DFT results

SiCl4 on amorphous Si3N4 (4.3 F and 4.3 NH per nm²), coverage 0.86 per nm², intact | rev-vdW-DF2//r²SCAN+rVV10 (remark: not checked against measurements; one small patch, and a learned potential made the glass; the surface is metastable, as it has a lower form) | adsorbate binding energy Eb (more negative = stronger binding): -0.42 eV
free-standing (110) slab of tetragonal (P42/nmc) ZrO2 with 2 cation layers, indexed on a 3.6 × 3.6 × 5.2 Å cell, in-plane lattice relaxed, with areas as cut, bare, held to its symmetry | r²SCAN+rVV10 (remark: not checked against measurements; the film left that phase as it relaxed, and what it became depends on the search) | mean metal–ligand bond distance ⟨d⟩ in metal layer 1 numbered from the surface and averaged over the two faces: 2.179 angstrom
amorphous In-Ga-Zn-O (In:Ga:Zn = 2:1:1), Ga atom (bonded to 4 O at 1.84 to 1.89 Å), defect-free, quenched sample 1 | HSE06 on r²SCAN geometries (remark: such values missed their lab check; a learned potential made the glass) | gallium-71 quadrupolar coupling C_Q: 21.7 MHz
the gas-phase dissociation GeCl3(OSiMe3)⁻ → GeCl2(OSiMe3)⁻ + Cl | ωB97M-V//ωB97X-D3(BJ) (remark: not checked against measurements) | ΔE_diss(0 K): 1.91 eV
dissociative electron ionisation of an isolated WO2Cl2 molecule giving neutral WOCl2, O⁺ and 2 outgoing electrons | ωB97M-V//ωB97X-D3(BJ) (remark: not checked against measurements; a ground state's spin is unsure) | 0 K thermochemical threshold energy: 20.64 eV
amorphous In-Ga-Zn-O (In:Ga:Zn = 4:1:1), O atom (bonded to 3 In; to 3 In and 1 Zn without the defect; 2.36 Å from the defect) at an O vacancy (charge +2; the missing O was bonded to 3 In and 1 Ga; nearest metals In at 2.2 Å, Ga at 2.2 Å, In at 2.4 Å, In at 2.7 Å and Zn at 3.0 Å) | r²SCAN (remark: not checked against measurements; a learned potential made the glass; includes a lasting rearrangement of the glass; without the cell's charged background, about 0.2 eV higher per unit of positive charge; with the core hole its sign may differ) | O 1s binding energy shift in the initial-state approximation, relative to the O mean in the pristine film: 0.40 eV | initial-state contribution to the O 1s binding energy shift, referenced to the same atom with no defect present: -0.02 eV
gaseous SnH3(SH), name: trihydrido(sulfanyl)tin | ωB97X-D3(BJ) | charge on the Sn atom from Hirshfeld population analysis (HPA): 0.39 e | Hirshfeld charge of each terminal hydrogen attached directly to the central tin: -0.08 e | Hirshfeld partial charge of the hydrosulfido ligand: -0.15 e
decomposition step of surface-bound cyclic CCHCHCHCH to cyclic CCCHCHCH plus adsorbed H on Mo(110) | RPBE//rev-vdW-DF2 (remark: not checked against measurements) | energy change of the surface reaction, each species adsorbed on its own: -0.50 eV
amorphous In-Ga-Zn oxide (In:Ga:Zn = 1:1:2), Ga atom (bonded to 4 O at 1.80 to 1.92 Å), defect-free, quenched sample 1 | r²SCAN (remark: such values missed their lab check; a learned potential made the glass) | gallium-71 quadrupolar coupling C_Q: 18.0 MHz | asymmetry parameter η of the electric field gradient tensor: 0.49
adsorbed Rh(C2H5)(PF3)2 on Rh(111) | rev-vdW-DF2 (remark: some starts fell apart, so it may be short-lived) | shortest Rh_ads–Rh_surf distance: 2.50 angstrom | nearest-neighbour P_ads–Rh_surf distance: 2.18 angstrom | r(Rh–C) within the adsorbate: 2.09 angstrom | C-C bond length of the adsorbed species: 1.51 angstrom | d_max(Rh-P) within the adsorbate: 2.60 angstrom | d_max(F-P) within the adsorbate: 1.62 angstrom
neutral F loss channel in DEA to gaseous TaF5(OH2) leaving TaF4(OH2)⁻ as a loosely bound complex | r²SCAN-D4//ωB97X-D3(BJ) (remark: not checked against measurements) | 0 K thermochemical threshold energy: 4.91 eV
atomic I adsorbed on Si-terminated TaSi2(10-12) | RPBE//rev-vdW-DF2 (remark: the same calculation in rev-vdW-DF2 missed its lab check; the surface itself rearranges) | adsorption energy ΔE_ads (exothermic negative): -2.03 eV | E_f (vs. HI(g), H2(g)): -1.00 eV
unmodified ruthenium (0001), ordered monolayer of the carboxylic acid C12H24O2 (R-COOH → RCOO* + ½ H2, R = undecyl), 4.54 molecules per nm², 2 per cell | optB88-vdW on rev-vdW-DF2 geometries (remark: not checked against measurements) | reaction energy per molecule relative to the uncoated surface and gas-phase molecules (negative = favorable): -2.71 eV
Se solute atom at the [001] symmetric tilt Σ5 (210) grain boundary in face-centred cubic Cu, one solute atom per 0.86 nm² | r²SCAN (remark: only its sign was checked against measurements) | change in ideal work of separation per segregant atom, Rice-Wang thermodynamic model, segregant remaining at its as-fractured site (negative if embrittling): -1.62 eV | change in work of separation per unit area (solute left in its as-cleaved position): -0.30 J m-2
skutterudite NiSb3, r2SCAN structure | HSE06 + Boltzmann transport with a constant mean free path (remark: the same calculation in r2SCAN missed its lab check) | apparent carrier concentration from the magnitude of the mean Hall coefficient at 295 K: 0.805 ×10²² cm⁻³ | Hall mobility μH at 295 K per nanometer of mean free path: 4.49 cm²/(V s)
the gas-phase dissociation HfF4(py)⁺ (in loosely held pieces) → HfF3(py) + F⁺, py: pyridine | ωB97M-V//ωB97X-D3(BJ) (remark: not checked against measurements) | ΔE_diss(0 K): 14.07 eV
amorphous SiO2 with one OH group to six Si (modelled as Si36O75H6), one H2 molecule, at one cell's lowest site, centred 2.58 Å from the nearest atom of the undisturbed glass, closest contact H to H 2.48 Å | rev-vdW-DF2 on r²SCAN+rVV10 geometries (remark: not checked against measurements; the glass is a bond-switching model) | solution energy (relative to the free gas, negative if bound): -0.13 eV
underdense amorphous InGaZnO4 of density 5.53 g/cm³, Ga atom (bonded to 5 O; 2.67 Å from the defect) at interstitial H (charge -1; as H on metal; nearest metals Zn at 1.7 Å, Zn at 1.9 Å, Zn at 2.1 Å, Ga at 2.7 Å and Zn at 2.7 Å) | LAK on r²SCAN geometries (remark: such values missed their lab check; a learned potential made the glass; usually not the lowest form at this charge) | gallium-71 quadrupolar coupling C_Q: -7.8 MHz
amorphous hydrogenated silicon nitride (SiN:H) with 20 atomic percent hydrogen (simulation cell Si44N62H26), one Xe atom, at one cell's bottleneck, in a ring of 7 Si and 7 N atoms, centred 1.38 Å from the nearest atom of the undisturbed glass, closest contact Xe to H 2.28 Å | r²SCAN+rVV10 (remark: not checked against measurements; the glass is a bond-switching model; bonds of the glass change; counted from a lower form of the glass) | diffusion barrier (highest point on the lowest-barrier path through the glass, relative to the lowest-energy site): 5.58 eV
Ta(CH3O)3N* decomposition to Ta(CH3O)2N* and CH3O* over the N-terminated (10-11) facet of epsilon-TaN | optB88-vdW//rev-vdW-DF2 (remark: this method puts whole depositions too far uphill) | energy change of the surface reaction, each species adsorbed on its own: -0.76 eV
a free-standing (110) film of 4 cation layers cut from rutile (P42/mnm) SnO2, 2×1 cell, with 2 HCl taken up on each face per 43 Å² cell | r²SCAN+rVV10 (remark: not checked against measurements; sensitive to the arrangement of H) | absolute vacuum-level difference between the two surfaces: 0.00 eV | ionisation energy change ΔIE from the bare film (bulk band-edge reference, two-face average): -0.15 eV
AlN(10-10) with all Al on-top sites singly occupied by NH2 and all N on-top sites by H, band of the scissor of NH2 bonded to Al (one mode per cell) at the reacting site after the step N-H* + Hf(NEtMe)4 → N-Hf(NEtMe)3* + HNEtMe, 0.9 nm² cell | PBEsol (remark: not checked against measurements; the product may have lower forms; rough, from few k-points) | sum of the two in-plane components of the infrared intensity per cell: 40 km/mol
Si27C18O45H54 supercell representing low-k OSG (SiCOH) with 2 terminal methyls per 3 Si, one NH3 molecule, at one cell's lowest site, centred 1.19 Å from the nearest atom of the undisturbed glass, closest contact H to H 2.44 Å | PBE0-D3(BJ) on r²SCAN+rVV10 geometries (remark: not checked against measurements; the glass is a bond-switching model) | solution energy (relative to the free gas, negative if bound): -0.38 eV
reaction of adsorbed cyclo[CH(O)CHCHCHCH] with adsorbed O to adsorbed cyclo[CCHCH(O)CHCH] and OH on Ir(211) | optB88-vdW//rev-vdW-DF2 (remark: not checked against measurements) | energy change of the surface reaction, each species adsorbed on its own: 0.73 eV
missing O atom with N added, near the boundary of amorphous SiO2 on amorphous InGaZnO4 (model 2), 6.6 Å into the amorphous InGaZnO4 from interface 1 | HSE06 (remark: one site in one model; a nearby site is lower; a lower state of another sort isn't counted; a lower structure may be missing; includes a wider rearrangement of the stack; an unsure charge correction; not checked against measurements) | DFT reaction energy of passivation against N2 molecules, EF at mid-gap in amorphous InGaZnO4 (negative values exothermic): -0.34 eV | passivation reaction energy with NH3 as source and 3/2 H2 as by-product, EF at mid-gap of amorphous InGaZnO4 (negative if exothermic): 0.78 eV
OH-terminated m-HfO2(-111) (terminal OH: 2.3 nm⁻², bridging OH: 2.3 nm⁻²), surface O atom (bonded to 3 Hf, and to Si of the adsorbate; 0.9 Å below the adsorbate-free surface's top heavy atom) beside intact adsorbed SiPh(OMe)3, coverage 0.76 per nm² | r²SCAN on r²SCAN+rVV10 geometries | net Bader charge of the oxygen atom in the ground state: -1.43 e | Q_Bader of O (final state, incl. core-hole charge): -0.87 e
amorphous In-Ga-Zn-O (In:Ga:Zn = 2:2:1), Ga atom (bonded to 4 O at 1.78 to 1.90 Å), defect-free, quenched sample 4 | HSE06 on r²SCAN geometries (remark: such values missed their lab check; a learned potential made the glass) | gallium-71 quadrupolar coupling C_Q: -27.0 MHz
antipolar orthorhombic (Pbca) Hf0.5Zr0.5O2 with Y on 6.25% of the cation sites and compensating vacancies on 1.56% of the O sites, clamped to the polar phase's (001) plane at -2% biaxial strain, in its own lowest orientation, one quasi-random Hf15Zr15Y2O63 cell | PBEsol (remark: not checked against measurements) | theoretical energy gap (counting any defect levels): 3.5 eV
(100) silicon with a 2×1 dimer reconstruction and every dimer atom singly H-terminated, etch step (*Si)2(*SiH)Si(CH3) + HCl(g) → (*Si)2SiCl(CH3) + *SiH2 (HCl breaking the Si-Si dimer bond), 1.18 nm² cell | HSE06-D3(BJ)//r²SCAN+rVV10 (remark: r2SCAN+rVV10 missed its lab check on barriers) | energy barrier from the adsorbed reactants to the transition state: 1.35 eV | saddle-point energy relative to the separated-reactant asymptote: 1.17 eV | reverse barrier: 1.85 eV | overall energy barrier (largest rise from any state to a later one): 1.35 eV
a-Al2O3 (7.2 OH/nm²), reaction OH* + EtSH → SEt* + H2O (EtSH = ethanethiol), 1.11 nm² cell | r²SCAN+rVV10 (remark: one patch of a glass that a learned potential made; other bonds change too; the slab has a lower form) | d_Al-S (new bond, product state): 2.43 angstrom
Σ13(510) symmetric tilt grain boundary about the [001] axis in fcc silver | r²SCAN | closest Ag-Ag contact distance: 2.68 angstrom
AlCl3 adsorbed on diamond(111), with one H on each top C atom, coverage 1.14 per nm², intact | r²SCAN+rVV10 (remark: not checked against measurements) | binding energy relative to ½ Al2Cl6 (negative = more stable than ½ Al2Cl6): 0.25 eV